Simulation summary

ordered Mg1.5Zn0.5SnO4 (space group Imm2, #44), V_O⁰ defect (next to 1 Mg, 2 Sn and 1 Zn), pure-element reservoirs, 28-atom supercell by r²SCAN+D3(BJ) → defect formation energy 4.94 eV